Simulation summary

α-quartz SiO2
functional: r2SCAN+D3(BJ)-ATM
lowest optical phonon at the zone centre (negative if imaginary): 133.7 cm⁻¹
mean electronic relative permittivity: 2.406
long-wavelength refractive index (mean over directions): 1.551
birefringence (extraordinary less ordinary index): 0.009
measured: electronic permittivity = 2.4 (α-quartz), refractive index = 1.544 (quartz, optical frequencies), size of the birefringence = 0.009 (quartz, amethyst quartz)

1T-HfSe2 (P-3m1), -1.6% biaxial strain in the (0001) plane
functional: optB88-vdW
lowest optical phonon at the zone centre (negative if imaginary): 91.97 cm⁻¹

ZnSn3O4 (I4mm)
functional: SevenNet-l3i5+D3(BJ) (machine-learned potential)
lowest optical phonon at the zone centre (negative if imaginary): 76.75 cm⁻¹

rock-salt TiN (Fm-3m, cubic), +2% biaxial strain parallel to (110)
functional: GFN1-xTB (tight binding)
lowest optical phonon at the zone centre (negative if imaginary): 237.3 cm⁻¹

C40 CrSi2, -2.25% biaxial strain parallel to (0001)
functional: SevenNet-0 (machine-learned potential)
lowest optical phonon at the zone centre (negative if imaginary): 106.5 cm⁻¹

rhombohedral ordered Sc0.75Al0.25N (R-3m, rhombohedral)
functional: MACE-MPA-0 (machine-learned potential)
lowest optical phonon at the zone centre (negative if imaginary): 150.7 cm⁻¹

rhombohedral SrAl2TiO6 (R32, rhombohedral)
functional: GGA-PBE
lowest optical phonon at the zone centre (negative if imaginary): -317.4 cm⁻¹

monoclinic HfSSe (C2/m, monoclinic), at a pressure of 6 GPa
functional: r2SCAN+rVV10
lowest optical phonon at the zone centre (negative if imaginary): 61.97 cm⁻¹